{"compound": "CsKGe2P2", "space_group": "P3m1", "method": "DFT (r2SCAN)", "onset of the high-absorption region (α ≥ 10/μm) [eV]": 2.075, "589 nm reflectivity [%]": 32.10, "589 nm refractive index": 3.540, "absorption index k at 589 nm": 0.494, "193 nm refractive index": 1.416, "absorption index k at 193 nm": 1.821}
{"compound": "ZnTe", "space_group": "P42/mnm", "system": "+4.5% shear strain between [110] and [001]", "method": "DFT (r2SCAN)", "onset of the high-absorption region (α ≥ 10/μm) [eV]": 2.909, "589 nm reflectivity [%]": 27.47, "589 nm refractive index": 3.197, "absorption index k at 589 nm": 0.134, "193 nm refractive index": 1.605, "absorption index k at 193 nm": 2.478, "lab value": "unstrained ZnTe (zincblende, F-43m): refractive index = 3.06 (single crystal, at 589 nm, 298 K)"}
{"compound": "BaZn2As2", "space_group": "P-3m1", "system": "+1% biaxial strain in the (0001) plane", "method": "DFT (r2SCAN)", "onset of the high-absorption region (α ≥ 10/μm) [eV]": 1.724, "589 nm reflectivity [%]": 41.00, "589 nm refractive index": 4.079, "absorption index k at 589 nm": 1.364, "193 nm refractive index": 1.203, "absorption index k at 193 nm": 2.337}
{"compound": "MgHg2S3", "space_group": "Cm", "system": "Cm order", "method": "TASK", "onset of the high-absorption region (α ≥ 10/μm) [eV]": 2.706, "589 nm reflectivity [%]": 18.84, "589 nm refractive index": 2.507, "absorption index k at 589 nm": 0.238, "193 nm refractive index": 1.811, "absorption index k at 193 nm": 0.308}
{"compound": "La2PbHfO6", "space_group": "R3", "method": "DFT (PBEsol)", "onset of the high-absorption region (α ≥ 10/μm) [eV]": 3.273, "589 nm reflectivity [%]": 17.87, "589 nm refractive index": 2.465, "absorption index k at 589 nm": 0.000, "193 nm refractive index": 2.180, "absorption index k at 193 nm": 1.456}
{"compound": "Cs3H2F", "space_group": "Immm", "method": "DFT (r2SCAN)", "onset of the high-absorption region (α ≥ 10/μm) [eV]": 3.913, "589 nm reflectivity [%]": 7.174, "589 nm refractive index": 1.732, "absorption index k at 589 nm": 0.000, "193 nm refractive index": 1.622, "absorption index k at 193 nm": 0.454}
{"compound": "Al3B3N3SbP2", "space_group": "P31m", "system": "+0.75% biaxial strain in the (0001) plane", "method": "TASK", "onset of the high-absorption region (α ≥ 10/μm) [eV]": 3.247, "589 nm reflectivity [%]": 23.39, "589 nm refractive index": 2.871, "absorption index k at 589 nm": 0.063, "193 nm refractive index": 2.307, "absorption index k at 193 nm": 1.560}
{"compound": "orthorhombic SiS2", "space_group": "Ibam", "system": "-4.5% biaxial strain in the (010) plane, other dimensions held", "method": "HSE06+D3", "onset of the high-absorption region (α ≥ 10/μm) [eV]": 5.154, "589 nm reflectivity [%]": 12.57, "589 nm refractive index": 2.098, "absorption index k at 589 nm": 0.000, "193 nm refractive index": 2.830, "absorption index k at 193 nm": 0.336}